According to r2SCAN shifted to the HSE06 gap, SrScS2F [P4/mmm] has a refractive index perpendicular to the c axis at 589 nm of 2.52 and a RI at 589 nm (along c) of 2.05.

According to r2SCAN+rVV10 shifted to the HSE06 gap, Cs4RbK3Br8 [R-3m, No. 166] has a refractive index perpendicular to the c axis at 589 nm of 1.64 and a RI at 589 nm (along c) of 1.65.

At the r2SCAN shifted to the HSE06 gap level, sodium orthotitanate (Na4TiO4) [P-1, No. 2] shows a refractive index n at 25° from [100] (λ = 589 nm) of 1.69, a principal refractive index at 589 nm (43° from b) of 1.69 and a principal index of refraction at λ = 589 nm with vibration direction 30° from c of 1.72.

At the r2SCAN shifted to the HSE06 gap level, CaAl2Si6O16 [P1, No. 1] shows a refractive index n at 24° from [100] (λ = 589 nm) of 1.50, an index of refraction at 589 nm for light polarized almost perpendicular to the ac-plane of 1.52 and a principal index of refraction at λ = 589 nm with vibration direction 25° from c of 1.52.

According to r2SCAN+U shifted to the HSE06 gap, CaLaFeCrO6 [Pc, No. 7] has a refractive index n at 3° from [100] (λ = 589 nm) of 2.58, a refractive index n along [010] at λ = 589 nm of 2.66 and a refractive index at 589 nm approximately along c* of 2.79.

At the r2SCAN shifted to the HSE06 gap level, Nb3O7F [Cmmm, No. 65] shows a RI at 589 nm (along a) of 2.30, a refractive index n along [010] at λ = 589 nm of 2.33 and a RI at 589 nm (along c) of 2.42.

According to r2SCAN+rVV10 shifted to the HSE06 gap, SrAs [Immm, No. 71] has a RI at 589 nm (along a) of 2.70, a refractive index n along [010] at λ = 589 nm of 3.27 and a RI at 589 nm (along c) of 2.79.

At the r2SCAN+rVV10 shifted to the HSE06 gap level, Cs2SnSb2S6 [P-3] shows a refractive index perpendicular to the c axis at 589 nm of 2.86 and a RI at 589 nm (along c) of 2.36.

At the r2SCAN+rVV10 shifted to the HSE06 gap level, GaSeF [Pnnm, No. 58] shows a RI at 589 nm (along a) of 2.23, a refractive index n along [010] at λ = 589 nm of 2.14 and a RI at 589 nm (along c) of 2.44.

At the r2SCAN+rVV10 shifted to the HSE06 gap level, KLaTeSe [R3m] shows a refractive index perpendicular to the c axis at 589 nm of 2.65 and a RI at 589 nm (along c) of 2.42.

At the r2SCAN+rVV10 shifted to the HSE06 gap level, Ba2SrPbS4 [Imma, No. 74] shows a RI at 589 nm (along a) of 2.49, a refractive index n along [010] at λ = 589 nm of 2.53 and a RI at 589 nm (along c) of 2.50.

According to r2SCAN+rVV10 shifted to the HSE06 gap, RbKLi2Se2 [P4mm, No. 99] has a refractive index perpendicular to the c axis at 589 nm of 2.06 and a RI at 589 nm (along c) of 2.07.